| Crystal | Case | Theory | Remark | Energy relative to the start at s = 0.05 Å [meV per 8-atom cell] | Energy relative to the start at s = 0.08 Å [meV per 8-atom cell] | Energy relative to the start at s = 0.14 Å [meV per 8-atom cell] | Energy relative to the start at s = 0.21 Å [meV per 8-atom cell] | Energy relative to the start at s = 0.25 Å [meV per 8-atom cell] |
|---|---|---|---|---|---|---|---|---|
| 1L-NbOCl$_{2}$ in the NbOI$_{2}$-type phase | at +2% strain along the halogen-bridged axis with the other axis held, uniform polarization reversal at fixed lattice, s is the path length over all atoms | r²SCAN+rVV10 | not checked against measurements | 3.3 | 11.2 | 18.9 | 9.7 | 7.2 |